Computed values

amorphous Ga-Zn oxide (Ga:Zn = 1:1), O atom (neighbours Ga at 1.85 Å (which has 4 O), Zn at 1.95 Å (4 O), Zn at 1.98 Å (4 O)), defect-free, quenched sample 2, rearranged to a lower form, 1 eV broadening, energy scale calibrated to ZnO's measured peak; r2SCAN with half a core hole (remark: such values missed their lab check; a learned potential made the glass); oxygen K-edge photoabsorption onset (defined by σ reaching 0.25 Mb): 531.92 eV; centroid energy of the O K-edge absorption spectrum between 528 and 548 eV: 538.91 eV; O K-edge NEXAFS peak position (1st of 3): 535.3 eV; O K-edge absorption peak energy (2nd of 3 peaks): 538.2 eV; O K-edge absorption peak energy (3rd of 3 peaks): 543.6 eV
amorphous InGaZnO4 of low density (4.75 g/cm³), O atom (neighbours Ga at 1.81 Å (which has 4 O), Zn at 1.90 Å (4 O), Zn at 1.92 Å (4 O)), defect-free, quenched sample 5, 1 eV broadening, energy scale calibrated to ZnO's measured peak; r2SCAN with a full core hole (remark: such values missed their lab check; a learned potential made the glass); oxygen K-edge photoabsorption onset (defined by σ reaching 0.25 Mb): 532.57 eV; centroid energy of the O K-edge absorption spectrum between 528 and 548 eV: 538.57 eV; O K-edge NEXAFS peak position (1st of 2): 535.0 eV; O K-edge absorption peak energy (2nd of 2 peaks): 547.0 eV
amorphous In-Ga-Zn oxide (In:Ga:Zn = 1:4:1), O atom (neighbours Ga at 1.79 Å (which has 4 O), Ga at 1.95 Å (5 O), Zn at 1.97 Å (4 O)), defect-free, quenched sample 6, 1 eV broadening, energy scale calibrated to ZnO's measured peak; r2SCAN with a full core hole (remark: such values missed their lab check; a learned potential made the glass); oxygen K-edge photoabsorption onset (defined by σ reaching 0.25 Mb): 532.35 eV; centroid energy of the O K-edge absorption spectrum between 528 and 548 eV: 538.89 eV; O K-edge NEXAFS peak position (1st of 4): 533.7 eV; O K-edge absorption peak energy (2nd of 4 peaks): 537.3 eV; O K-edge absorption peak energy (3rd of 4 peaks): 539.4 eV; O K-edge XAS peak position (4th of 4 peaks): 542.3 eV
a-Ga-Zn-O (cation ratio Ga:Zn = 5:1), O atom (neighbours Ga at 1.91 Å (which has 5 O), Zn at 1.92 Å (5 O), Ga at 2.07 Å (5 O), Zn at 2.13 Å (5 O); 3.68 Å from the defect) at an O vacancy (charge 0; the missing O was bonded to 3 Ga; nearest metals Ga at 1.6 Å, Ga at 1.7 Å, Ga at 2.1 Å, Zn at 2.8 Å and Ga at 3.0 Å), broadened by 1 eV, energy scale aligned to the experimental peak of ZnO; LAK with a full core hole on r2SCAN geometries (remark: such values missed their lab check; a learned potential made the glass); oxygen K-edge photoabsorption onset (defined by σ reaching 0.25 Mb): 531.89 eV; centroid energy of the O K-edge absorption spectrum between 528 and 548 eV: 539.08 eV; O K-edge NEXAFS peak position (1st of 4): 534.5 eV; O K-edge absorption peak energy (2nd of 4 peaks): 536.3 eV; O K-edge absorption peak energy (3rd of 4 peaks): 538.6 eV; O K-edge XAS peak position (4th of 4 peaks): 540.3 eV
a-In-Ga-O (cation ratio In:Ga = 1:5), O atom (neighbours Ga at 1.81 Å (which has 4 O), Ga at 1.84 Å (4 O), In at 2.25 Å (6 O)), pristine, quenched model 8, 1 eV broadening, energies calibrated against the measured ZnO peak; LAK with a full core hole on r2SCAN geometries (remark: such values missed their lab check; a learned potential made the glass); oxygen K-edge photoabsorption onset (defined by σ reaching 0.25 Mb): 532.52 eV; centroid energy of the O K-edge absorption spectrum between 528 and 548 eV: 538.63 eV; energy of the absorption maximum in the single-peaked O K-edge spectrum: 537.2 eV
amorphous Ga₂O₃ (a-Ga₂O₃), O atom (neighbours Ga at 1.83 Å (which has 4 O), Ga at 1.85 Å (4 O), Ga at 1.85 Å (4 O)), pristine, quenched model 8, 1 eV broadening, energies calibrated against the measured ZnO peak; LAK with a full core hole on r2SCAN geometries (remark: such values missed their lab check; a learned potential made the glass); oxygen K-edge photoabsorption onset (defined by σ reaching 0.25 Mb): 533.52 eV; centroid energy of the O K-edge absorption spectrum between 528 and 548 eV: 539.04 eV; O K-edge NEXAFS peak position (1st of 2): 535.2 eV; O K-edge absorption peak energy (2nd of 2 peaks): 537.2 eV
a-In–Ga–Zn–O with cation ratio In:Ga:Zn = 1:2:1, O atom (neighbours Ga at 1.84 Å (which has 4 O), Zn at 2.00 Å (4 O), In at 2.07 Å (6 O)), pristine, quenched model 6, 1 eV broadening, energies calibrated against the measured ZnO peak; r2SCAN with a full core hole (remark: such values missed their lab check; a learned potential made the glass); oxygen K-edge photoabsorption onset (defined by σ reaching 0.25 Mb): 531.86 eV; centroid energy of the O K-edge absorption spectrum between 528 and 548 eV: 538.56 eV; O K-edge NEXAFS peak position (1st of 3): 534.0 eV; O K-edge absorption peak energy (2nd of 3 peaks): 540.3 eV; O K-edge absorption peak energy (3rd of 3 peaks): 546.2 eV
a-In-Zn-O (cation ratio In:Zn = 2:1), O atom (neighbours Zn at 1.98 Å (which has 4 O), In at 2.07 Å (6 O), In at 2.25 Å (6 O)), pristine, quenched model 7, 1 eV broadening, energies calibrated against the measured ZnO peak; r2SCAN with half a core hole (remark: such values missed their lab check; a learned potential made the glass); oxygen K-edge photoabsorption onset (defined by σ reaching 0.25 Mb): 530.92 eV; centroid energy of the O K-edge absorption spectrum between 528 and 548 eV: 538.01 eV; O K-edge NEXAFS peak position (1st of 3): 532.9 eV; O K-edge absorption peak energy (2nd of 3 peaks): 535.2 eV; O K-edge absorption peak energy (3rd of 3 peaks): 537.0 eV